First-principles data

Within PET-MAD, harmonic (on a structure that the potential relaxed and DFT didn't), AgBr6Nb in R-3, #148 is found to have a lowest optical phonon at Γ (negative if imaginary) by a learned potential of 36 cm⁻¹, a highest phonon at Γ without the LO shift by a learned potential of 217 cm⁻¹, a lowest phonon among the waves that double the cell (negative if imaginary) by a learned potential of 24 cm⁻¹, a most imaginary phonon (negative, or 0 if there is none) by a learned potential of 0 cm⁻¹, a top of the phonon spectrum by a learned potential of 272 cm⁻¹ and a mean phonon frequency by a learned potential of 107 cm⁻¹.

Within r²SCAN, CaMgCu2As2 in Pnnm is found to have a shear modulus of 35 GPa and a Young's modulus of 90.4 GPa.

Within anisotropic Eliashberg theory in PBEsol, PdRhScZr in F-43m, #216 is found to have a superconducting temperature by anisotropic Eliashberg theory of 4.3 K.

Ta3CN in P63mc was studied in r²SCAN, where its net magnetic moment equals 0.00 μB/atom.

Within r²SCAN, As4Mg5Sr in P-3m1, #164 is found to have a volume of 23.1 Å³/atom.

Within r²SCAN, BaFeH7Na in Pmn2_1, #31 is found to have a calculated band gap of 2.17 eV.

Within r2SCAN+rVV10, SnS2 in R-3m is found to have a density-of-states mass of the electrons of 1.82 mₑ, an electron mass in the lightest direction of 0.40 mₑ, an electron mass in the heaviest direction of 1.67 mₑ, an electrons' distance to the next band at their edge of 0.05 eV, a density-of-states mass of the holes of 6.23 mₑ and a hole mass in the lightest direction of 0.57 mₑ.

BCl4Na in I-42m, #121 was studied in r²SCAN (remark: without LO-TO splitting), where its highest zone-center phonon frequency equals 655 cm-1.

Within r2SCAN+rVV10, NaO8Pa3 in C2/m, #12 is found to have a volume of 13.0 Å³/atom.

RhSe2Tl in R-3m, #166 was studied in r2SCAN+rVV10, where its formation energy equals -0.46 eV/atom.

BrOPr in P4/nmm, #129 was studied in r2SCAN+rVV10 (remark: 4f moments left out), where its net magnetic moment equals 0.00 μB/atom.

Within PBEsol with the coupling to phonons, CCaN4Ti4 in R-3m, #166 is found to have a Sommerfeld coefficient γ of 10.39 mJ/(mol K²).